Calculated properties

- LaZr2Ir2 (I4/mmm, No. 139), point defect Ir_i^0, 25-atom cell: DFT-HSE06 electronic density of states near the Fermi level (within about 0.4 eV) 0.563 states/eV per atom
- InAl2P2As (P63mc, No. 186), point defect Si_As, 1 in 8: DFT-r2SCAN (remark: doubtful: the moment doesn't fit the electron count, so bands are partly filled on this k-mesh) computed widest gap in the density of states around EF 0.733 eV, computed ε(lowest unoccupied) − ε(highest occupied) 0.000 eV
- GaS (R-3m, No. 166), point defect Ti_Ga, 25% Ti: DFT (LDA) (remark: doubtful) net magnetic moment of the simulation cell (spin only) 0.002 Bohr magnetons, maximum spin magnetic moment on a single atom 0.001 Bohr magnetons
- Ba2Sr2Zn, (001) film, about 13 Å thick (on the ordered crystal's own axes), with La for the outermost Sr: DFT-HSE06 computed band gap 0.00 eV
- (10-10) ThIrAl surface (P-62m, No. 189), 18.5 Å film: SevenNet-0 (machine-learned potential) specific surface energy 1.04 J/m^2
- TaAu5 (P4/mmm, No. 123), point defect V_Au^0 (site 3 of 3), 24-atom cell: DFT-PBEsol electronic density of states near the Fermi level (within about 0.4 eV) 0.485 states/eV per atom
- Pd3AuSn2Sb6 (R-3, No. 148), point defect Pd_i^0, 24-atom cell, from the pure elements: DFT-HSE06 (remark: doubtful: it includes the strain energy of another functional's geometry) defect formation energy -0.01 eV
- Cu2CdSiS2Se2 (C2, No. 5), point defect Bi_Cd, 1 in 4: r2SCAN+D3(BJ)-ATM (remark: doubtful: it includes the strain energy of another functional's geometry) ΔE_sub 2.32 eV
- (110) ScZrZn2 surface (P4/mmm, No. 123), 4.6 Å film: DFT-PBEsol specific surface energy 1.67 J/m^2
- (100) Ta2NbGa2 surface (P4/mbm, No. 127), 13.7 Å film: DFT-HSE06 computed band gap 0.00 eV
- (110) Nb2Ru3In surface (P4/mmm, No. 123), 6.7 Å film: DFT-HSE06 work function Φ 4.66 eV
- KBaSb (P63/mmc), (11-20) surface, 8.9 Å film: DFT-r2SCAN ionisation energy 2.85 eV
- CaLa2Si2 (P4/mbm, No. 127), point defect Zn_Si, 1 in 12: r2SCAN+SOC ΔE_sub 1.46 eV
- Heusler FeCo2Ge (Fm-3m, No. 225), point defect Cu_Fe, 1 in 8: DFT-PBEsol ΔE_sub -0.10 eV
- (101) Mg2Au3Bi surface (P4/mmm, No. 123), 12.7 Å film: DFT-PBEsol electronic density of states near the Fermi level (within about 0.2 eV) 0.421 states/eV per atom
- Y6As2PS3 (P-1, No. 2), point defect V_As^0, 36-atom cell, from the pure elements: DFT (LDA) (remark: doubtful: it includes the strain energy of another functional's geometry) defect formation energy 3.79 eV
- HfZr2O (C2, No. 5): DFT-r2SCAN electronic density of states near the Fermi level (within about 0.4 eV) 0.585 states/eV per atom, mixing enthalpy with respect to P6322 Zr3O and P6322 Hf3O 2.034 meV atom⁻¹
- PtSeTe (C2/m, No. 12), point defect V_Pt^0 (next to 3 Se and 3 Te), 36-atom cell: rVV10 electronic density of states near the Fermi level (within about 0.4 eV) 0.379 states/eV per atom
- Mg3MnN3 (P3, No. 143): DFT-PBEsol computed widest gap in the density of states around EF 0.488 eV, computed ε(lowest unoccupied) − ε(highest occupied) 0.488 eV
- Co5Ag2Cu (P3m1, No. 156): TM (remark: doubtful: it includes the strain energy of another functional's geometry) heat of formation 0.25 eV/atom
- GaB3N2P2 (Cm), In substituting for Ga (3-fold site), 1 in 4: r2SCAN+D3(BJ) (remark: doubtful: a label or description may not fit the structure that was computed) lattice parameter a 12.18 Å, lattice constant b 2.898 Å, c-axis length 10.17 Å
- RbHgBiBr6 (P312, No. 149): HSEsol computed direct gap Eg,dir 3.536 eV
- (010) TiAl2 surface (Pmmn, No. 59), 9.4 Å film: DFT (LDA) electronic density of states near the Fermi level (within about 0.2 eV) 0.830 states/eV per atom
- (010) Zr2CoNi surface (P21/m, No. 11), 6.0 Å film: HISS work function Φ 4.00 eV
- ordered Mg0.4Cd0.6S0.4Se0.6 (Cm, No. 8), point defect Be_Mg (next to 1 S and 3 Se), 1 in 6: DD-RSH-CAM computed widest gap in the density of states around EF 2.592 eV, computed ε(lowest unoccupied) − ε(highest occupied) 2.592 eV
- Ca2LaYGa4Si2Ge2 (C2/m, No. 12): MACE-MPA-0 (machine-learned potential) compression modulus 59 GPa
- ordered Cd0.75Zn0.25Se (Pm, No. 6), point defect V_Se^0 (site 1 of 4), 32-atom cell, from the pure elements: DFT-HSE06 (remark: doubtful: it includes the strain energy of another functional's geometry) defect formation energy 2.88 eV
- Ga5N2P3 (Imm2): DFT-HSE06 heat of formation -0.34 eV/atom
- HgTeSe2 (C2/m, No. 12), 2D sheet, 2 layers: HSEsol computed direct gap Eg,dir 1.296 eV
- (100) Ta8W surface (I4/mmm, No. 139), 9.8 Å film: EAM (force field) specific surface energy 2.38 J/m^2
- ScHf3Al8 (Cm, No. 8), point defect Cd_Al (site 2 of 4), 1 in 24: DFT-HSE06 ΔE_sub 0.89 eV
- beta′-Mg9Si5, point defect Bi_Si (site 3 of 3), 1 in 10: DFT-PBEsol electronic density of states near the Fermi level (within about 0.4 eV) 0.227 states/eV per atom